| compound | space group | case | theory | remark | result |
|---|---|---|---|---|---|
| Br9Cs3In2(10-10) slab | P6_3/mmc | half a plane of Cs termination above Br, from the bulk band edges | r²SCAN+rVV10 | - | E_vac − E_CBM 3.64 eV |
| NiRuY2(100) slab | P4/mmm | 2 Y termination above NiRu | DFT-r2SCAN | - | workfunction 3.22 eV |
| Ag2GeSTe2 | Cmc2_1 | Te_S defect, in the growth that favours it most | r²SCAN+rVV10 with HSE06 band edges | Its formation energy is below zero at every Fermi level, so either the crystal takes up this defect in bulk, or a competing phase that would limit it isn't listed | formation energy at the VBM for charge state 0 -0.11 eV; formation energy at the VBM for charge state -1 0.53 eV; formation energy at the VBM for charge state -2 1.67 eV |
| Pb2CoWO6 (lead cobalt tungstate) | C2/m | (10-1) surface plane, 2 O termination above O, from the bulk band edges | DFT-HSE06 | - | E_vac − E_CBM 3.38 eV |
| AsSeY | Pnma | neutral v_Se defect, Se-rich | DFT-r2SCAN | - | energy of formation 3.52 eV |
| antifluorite Na2Se | Fm-3m | Pr on Na's site, in the growth that favours it most | r²SCAN+rVV10 with HSE06 band edges | further charges may be stable | formation energy at the VBM for charge state +2 -3.32 eV; formation energy at the VBM for charge state +1 -1.22 eV |
| Ag2NiO4Rh | P2/m | - | DFT-r2SCAN | - | magnetisation μ0M 0.12 T; spin polarization at EF 100 % |
| GeSi3 | P-4m2 | C on Ge's site, in the growth that favours it most | r²SCAN with HSE06 band edges | - | formation energy with the Fermi level at midgap 2.08 eV |
| B2CoNb(001) slab | Pnma | B termination above Nb | DFT-r2SCAN | - | Δz of surface B (positive away from the slab center) -0.09 angstrom |
| ScSe3Y | C2/m | Zr_Y defect | r²SCAN+rVV10 with HSE06 band edges | - | charge-state transition level (+/0) referenced to the VBM 1.29 eV; charge-state transition level (+/0) under the CBM 0.15 eV |
| BaGeTeO6 | P312 | Ba vacancy | r²SCAN with HSE06 band edges | - | number of singly occupied orbitals in the +4 charge state 0.00; number of singly occupied orbitals in the +3 charge state 1; number of singly occupied orbitals in the -1 charge state 1; number of singly occupied orbitals in the -2 charge state 0.00 |
| Sn0.738Hf0.262O2 | P42/mnm | random alloy | DFT-r2SCAN | - | mean Sn–O NN distance 2.07 angstrom; mean Hf–O NN distance 2.08 angstrom |